compound & symmetry & case & theory & remark & result \\
\hline
clean Rh(111) surface after uptake of 24.1 O atoms/nm² & - & removal of one surface atom as Rh(g), 0.75 nm² cell & RPBE//r²SCAN+rVV10 & not checked against measurements; a rebuilt layer, which a real surface needn't reach; an upper bound; r2SCAN+rVV10's magnetism here may be an artefact & removal energy (at the easiest site found, with any ligands taken from the surface) 5.00 eV \\
N vacancy near the interface of a Si3N4 layer on the polar faces of GaN & - & 1.4 Å into the GaN from interface 1, the Ga face, (0001), of GaN against Si3N4 & TASK & one site in one model; shallow levels aren't counted; a lower state of another sort isn't counted & stable charge with the Fermi level at the VBM of GaN 1 e; stable charge with the Fermi level at the CBM of GaN -1 e \\
Si(100)-(2×1) surface with every surface dimer terminated by one H per atom & - & etch step (*Si)SiBr3 + Br(g) → *Si• + SiBr4(g) (Br• breaking the last Si-Si back bond; once the site has reacted with 2 HBr), 1.18 nm² cell & r²SCAN+rVV10 & not checked against measurements; the path was followed in a higher electronic state & desorption energy of the gaseous product 0.41 eV \\
alpha-Ga2O3 & R-3c & K on Ga's site & DD-RSH-CAM & the host's gap may be too wide & transition level above valence band (+1/0) 2.14 eV; transition level below conduction band (+1/0) 3.76 eV; transition level above valence band (0/-1) 2.49 eV; transition level below conduction band (0/-1) 3.41 eV; transition level above valence band (-1/-2) 2.89 eV; transition level below conduction band (-1/-2) 3.01 eV \\
an O vacancy holding one H in amorphous Sn-Zn oxide (Sn:Zn = 1:2) & - & charge 0, with H bonded to Zn at 1.67 Å, Zn at 1.69 Å, Zn at 2.00 Å, and 2.45 Å from the nearest O & r2SCAN & a learned potential made the glass & Bader charge of H -0.43 e \\
the reaction SiH3N(CH3)2* → N(CH3)2* + SiH3* on Ni/Si-terminated NiSi(111) precovered with 1.7 CH2CHCH2 per nm² & - & 1.16 nm² cell & RPBE//rev-vdW-DF2 & - & energy of the transition state relative to the gas-phase reactant 0.53 eV \\
InGaZnO4 (IGZO) & P2/m, No. 10 & Mg(Zn)-V(Zn) complex, with its cations ordered, net spin 1 μB at charge -1 and 0 μB at charge -2 & r2SCAN & one charge is never the lowest (negative U); such values missed their lab check & effective phonon energy (charge -1, along the -1/-2 configuration coordinate) 25 meV; relaxation energy (charge -2, from the geometry of charge -1) 0.41 eV; Huang Rhys factor (charge -2, from the geometry of charge -1) 8.3; effective phonon energy (charge -2, along the -1/-2 configuration coordinate) 32 meV; emission width at 0 K (electron capture at charge -1) 0.37 eV \\
dicobalt hexacarbonyl tert-butylacetylene adsorbed on bare Pt(111) & - & coverage 0.94 per nm², intact & r²SCAN+rVV10 & the program warned about an electronic state; partly dissociated, with a bond stretched by over 18%; at best metastable, as a reacted form is lower in r2SCAN+rVV10 & net Bader charge on the adsorbate -0.01 e; work function change on adsorption -0.46 eV \\
amorphous In-Zn mixed oxide with a molar In-to-Zn ratio of 1:5 & - & O atom (bonded to 4 Zn; 3.44 Å from the defect) at interstitial H (charge +1; as a hydroxyl; nearest metals Zn at 2.4 Å, Zn at 2.4 Å, Zn at 2.5 Å, Zn at 2.6 Å and Zn at 2.7 Å) & r2SCAN & such values missed their lab check; a learned potential made the glass; includes a lasting rearrangement of the glass & quadrupole coupling C_Q of ¹⁷O -2.11 MHz; field-gradient asymmetry η 0.46 \\
orthorhombic Pbcn (No. 60) HfO2 with La on 6.25% of the cation sublattice, compensating vacancies on 1.56% of the O sublattice and uncompensated vacancies on another 1.56% of the O sublattice & - & stress-free, one quasi-random Hf30La2O62 cell & HSE06 on r²SCAN+rVV10 geometries & not checked against measurements & energy relative to the polar Pca21 phase 17.7 meV per formula unit \\
bare Ru(0001) & - & band of the antisymmetric Co-C stretch of CH bonded to two C and Co (one mode per cell) at the reacting site after the step CoCp(CO)2 → Co(C5H5)(CO)* + CO*, 1.0 nm² cell & PBEsol & not checked against measurements; the product may have lower forms & infrared intensity (per cell, field normal to the surface) 0.0 km/mol \\
Cu (copper) & Fm-3m, No. 225 & vacancy-mediated migration of Y, on Cu's site, paired with a vacancy of Cu & RPBE on r²SCAN geometries & the same calculation in r2SCAN missed its lab check on differences between solutes & activation energy of diffusion with equilibrium vacancies 1.08 eV; activation energy of diffusion at a fixed vacancy concentration 0.12 eV \\
non-crystalline In–Ga–Zn oxide with [In]:[Ga]:[Zn] = 3:2:1 & - & O atom (bonded to 2 In and 2 Ga at 1.94 to 2.37 Å), defect-free, quenched sample 3 & r2SCAN & such values missed their lab check; a learned potential made the glass & quadrupole coupling C_Q of ¹⁷O -3.09 MHz; field-gradient asymmetry η 0.71 \\
bare monoclinic HfO2(-111) & - & C atom (bonded to 3 H and N; one of 6 alike) of intact adsorbed SiH(NMe2)3, coverage 0.76 per nm² & PBEsol ΔSCF on r²SCAN+rVV10 geometries & its lab check passed, but had no case like this & core-level C 1s binding energy (from the vacuum level of the adsorbate-free surface, calibrated to one measured line) 290.74 eV \\
HfZrO4 (HZO) & Pc, No. 7 & Mg(Hf)-Sc(Hf) complex, polar orthorhombic phase, Hf and Zr in alternate (001) planes, charge -1, atom: O with 1 O at 1.50 Å, 1 Sc at 2.17 Å, 1 Mg at 2.29 Å and 2 Zr at 2.31 to 2.85 Å, 2.2 Å from the defect & r2SCAN & - & Bader charge of O (ground state) -0.78 e; change in the Bader charge of O (from the perfect crystal) 0.54 e \\
H transfer to the surface (SiH3Cl* → SiH2Cl* + H*) on the Si-terminated Mo3Si(110) slab with a preadsorbed F layer of 17.7 atoms nm⁻² & - & 1.35 nm² cell & RPBE//rev-vdW-DF2 & the surface itself rearranges; the layer rearranges into a higher form than its reference, and a lower one may exist; the reactant is unbound in this method, so this means little & activation barrier from the adsorbed reactant 3.62 eV \\
4H-silicon carbide & - & Si(C)-O(i) complex, in its lowest form at each charge & HSE06 & its two charges lie on unlike sites or axes; it may have changed its form; not checked against measurements & transition level above the valence band top at +2% biaxial strain in the (001) plane (+2/0) 0.974 eV \\
dissociation of adsorbed NO into adsorbed N and O on Ir(100) & - & - & rev-vdW-DF2 & this method missed its lab check & activation barrier from the adsorbed reactant 0.26 eV \\
β-Si3N4(0001) functionalized with NH2 at 6.0/nm² and NH at 6.0/nm² & - & band of the Si-N stretch of NH2 bonded to Si (3 modes per cell) at the reacting site before the step N-H* + HfCp(NMe2)3 → N-Hf(C5H5)(NMe2)2* + HNMe2, 1.5 nm² cell & PBEsol & not checked against measurements & infrared intensity (per cell, field normal to the surface) 54 km/mol \\
zinc blende indium phosphide & - & P(In)-S(P) complex, in its lowest form at each charge & DD-r²SCAN & - & lowest principal value of the elastic dipole (positive if it expands the crystal) (charge +1, Fermi level at the valence band top) -8.5 eV; middle principal value of the elastic dipole (positive if it expands the crystal) (charge +1, Fermi level at the valence band top) -8.5 eV; highest principal value of the elastic dipole (positive if it expands the crystal) (charge +1, Fermi level at the valence band top) 9.2 eV \\
a-Si:H with 10 at.% H (H12Si108 model) & - & reaction Si-H + CH3OH → Si-OCH3 + H2 of one molecule with one Si-H bond, at one 1.49 Å bond picked for a low product, with the attacked Si bonded to 1 H and 3 Si, and the leaving H to 1 Si & r²SCAN+rVV10 & barely checked against measurements; a learned potential made the glass; probably about 0.2 eV too low, to judge by coupled cluster on molecules & activation barrier (from the molecule's lowest state beside the bond) 1.36 eV \\
Si0.5Ge0.5(100)-(2×1), with one Cl on each dimer atom & - & recoil ejection of SiCl from the surface, kick 25° from the outward normal at a random open azimuth to the group SiCl as a whole, which has 3 Si-Ge bonds to the surface and whose Si lies 2.03 Å below the highest atom, 1.22 nm² cell at 0 K & r²SCAN+rVV10 on r²SCAN geometries & not checked against measurements & frozen-atom removal energy (to take neutral SiCl far away with every atom frozen) 5.88 eV \\
aqueous reaction of the OH⁻ ion with Ti(OSiH3)2(OH)–OSiH3 (a molecular model of titanium silicate) to cleave the Ti–O linkage & - & 3 further explicit waters, etchant at 1 mol/L, hydrolysis & PBE0-D3(BJ)/SMD//B3LYP-D4 & this method missed its lab check; the metal has fewer neighbors than in many solids, so may react far more easily than its film; the metal may hold too few waters; ωB97M-V's barriers on metals are below measured ones; forms with a further bridge, which can be much lower, were left out & Gibbs energy barrier at 25 °C (largest rise from the reactants or any minimum reached first) 26.8 kJ/mol; log10 of the Eyring rate per bond in s⁻¹ (25 °C, 1 mol/L of etchant) 8.1 \\
protolytic ligand substitution of IrCl(CO)3(g) with HN(CH3)2(g) that produces Ir(N(CH3)2)(CO)3(g) and releases HCl(g) & - & - & PBE0-D3(BJ)//ωB97X-D3(BJ) & the same calculation in ωB97M-V missed its lab check on transition metals' reaction enthalpies & reaction enthalpy at 298 K 88.7 kJ/mol \\